formula & system & theory & remark & result \\
\hline
initially bare GaN(10-10), after adsorbing 9.1 HCl per nm² & 0.99 nm² cell & r2SCAN+rVV10 & a rebuilt layer, which a real surface needn't reach; from a provisional projection & mean ICOHP of the intact N–Ga back bonds before modification, for surface N bonded to 1 H of the added atoms -6.60 eV; bond-averaged ICOHP for intact back bonds from surface N with 1 added H to neighboring Ga, after modification -5.69 eV \\
a rearranged form of fluorinated β-Ga2O3(010), with terminal F and bridging F, after adsorbing 5.8 HF per nm² & 1.37 nm² cell & r2SCAN+rVV10 & a rebuilt layer, which a real surface needn't reach; from a provisional projection & average ICOHP of the intact O–Ga back bonds before surface modification (lifted surface O bonded to 2 added H) -5.70 eV; average ICOHP of the intact O–Ga back bonds after modification for a lifted surface O atom bonded to 2 added H -4.19 eV \\